Computed values

KAgGa2O4 (Pc) by HSE06 hybrid DFT → calculated energy gap 2.9 eV
Gd2MgHfO6 (Ibca) by r2SCAN meta-GGA (remark: without LO-TO splitting) → maximum zone-center phonon frequency (no LO-TO splitting) 664 1/cm
Lu2Hf2O7 (Ama2) by HSE06 hybrid DFT (remark: without LO-TO splitting) → maximum zone-center phonon frequency (no LO-TO splitting) 832 1/cm
Ni8Al2Si (P4/mmm) by r2SCAN meta-GGA → formation energy per atom -0.4 eV/atom
CaIrGe3 (Pm-3n) by r2SCAN meta-GGA → mass density 8.15 g/cm3, E_compound − E_competing phases 0 meV atom⁻¹, cohesive energy (E_coh) 4.70 eV/atom, density of states at the Fermi energy 0.30 per eV per atom
CaSc3SiAs (P4/nmm) by r2SCAN meta-GGA → bulk elastic modulus 69 GPa
Sc4N3H3 (C2/m) by r2SCAN meta-GGA → shear modulus 86 GPa, Young's modulus 213 GPa
Pd6CuTe (C2/m) by r2SCAN meta-GGA → volume 15 Å3/atom
B4As3P (P6_3mc) by HSE06 hybrid DFT → calculated minimum direct band gap 1.65 eV, calculated band gap in the presence of spin-orbit coupling 1.59 eV
calcium orthotellurate (Ca3TeO6) (R3) by r2SCAN meta-GGA → formation energy per atom -2.6 eV/atom
CrGe3Te5 (P3m1) by r2SCAN+rVV10 → formation energy per atom -0.2 eV/atom
BaSi4O9 (Ama2), carriers: electrons by HSE06 with spin-orbit coupling where it matters, over all directions → conduction-band effective mass 0.51 m0